DFT results

According to r2SCAN+rVV10, tBuNH2 adsorbed on bare CoSi2(111), ending in a Si-Co-Si trilayer (molecular adsorption, coverage 0.91 nm⁻²) has a Bader charge on the adsorbate (net, positive for electron loss) of -0.01 e and a work function shift upon adsorption of -1.39 eV.
According to r2SCAN+rVV10, AlMe3 adsorbed on bare NiSi(010), in the setting Pnma, whose b is the shortest axis (coverage 0.89 per nm², intact) (remark: the thin slab distorts; the surface is metastable, as it has a lower form; at best metastable, as a reacted form is lower in r2SCAN+rVV10) has a Bader charge on the adsorbate (net, positive for electron loss) of 0.32 e and a work function shift upon adsorption of -0.45 eV.
According to rev-vdW-DF2, COH adsorbed on Ir(211) has a Bader charge on the adsorbate (net) of -0.13 e, a ΔΦ_ads at an area of 1.09 nm² per adsorbate of -0.38 eV and a largest harmonic frequency of the adsorbed species of 3519 cm^-1.
At the rev-vdW-DF2 level, Ti(HN(CH3)2)(N(CH3)2)(NH2) adsorbed on N/Ti-terminated TiN(100) shows a Bader charge on the adsorbate (net) of 0.10 e, a ΔΦ_ads at an area of 1.07 nm² per adsorbate of -0.98 eV and a largest harmonic frequency of the adsorbed species of 3431 cm^-1.
At the r2SCAN+rVV10 level, atomic O adsorbed on Ge(100)-(2×1), with one OH and one H on each dimer, and every OH on the same side of the row (coverage 0.78 per nm²) (remark: a bond of the surface opens) shows a Bader charge on the adsorbate (net, positive for electron loss) of -1.26 e, a change in vacuum level on adsorption of 0.08 eV and a magnitude of the net Hirshfeld spin moment on the adsorbate of 0.00 μ_B.
At the rev-vdW-DF2 level, C2H5 on Ru(10-11) shows a Bader charge on the adsorbate (net) of -0.27 e, a ΔΦ_ads at an area of 0.93 nm² per adsorbate of -0.54 eV and a largest harmonic frequency of the adsorbed species of 3020 cm^-1.
According to r2SCAN+rVV10, HBr adsorbed on the α-cristobalite SiO2 (101) surface (4.9 single silanols nm⁻²) (molecular adsorption, coverage 0.61 nm⁻²) has a Bader charge on the adsorbate (net, positive for electron loss) of -0.02 e and a change in vacuum level on adsorption of 0.10 eV.
At the r2SCAN+rVV10 level, CF4/C54-TiSi2(001), clean surface (molecular adsorption, coverage 0.64 nm⁻²) (remark: the thin slab distorts; the surface is metastable, as it has a lower form) shows a Bader charge on the adsorbate (net, positive for electron loss) of -0.05 e and a work function shift upon adsorption of -0.23 eV.